Simulation summary

Compound; Symmetry; Method; Remark; Calculated band gap [eV]
NdRu2Si2; No. 139; DFT-r2SCAN; 4f levels left out; 0.00
Ba3IrNiO9Ru; No. 164; DFT-HSE06; -; 1.09
F5OTiTl3; No. 1; DFT-HSE06; -; 4.78
C2H3N3O4SZn; P-1; DFT-HSE06; -; 6.48